{"formula": "ordered W0.25Mo0.75SeS", "sg": "P3m1, trigonal", "xc": "r2SCAN+rVV10", "ΔE_hull [meV per atom]": 29, "E_coh [eV per atom]": 4.95, "mass per unit volume [g/cc]": 6.56, "SOC-corrected formation energy [eV per atom]": -0.818}
{"formula": "Zn2GeF8", "sg": "C2/m", "xc": "DFT (r2SCAN)", "volume [Å³/atom]": 11}
{"formula": "Ni6CuZn5", "sg": "Immm", "xc": "DFT (r2SCAN)", "reflectance at a wavelength of 450 nm [%]": 46, "reflectance at a wavelength of 550 nm [%]": 57, "reflectance at a wavelength of 633 nm [%]": 63, "reflectance at a wavelength of 650 nm [%]": 63}
{"formula": "Co2Ba2Ge2N", "sg": "P-1, triclinic", "xc": "DFT (r2SCAN)", "largest sphere-integrated spin magnetic moment [Bohr magnetons]": 0.87}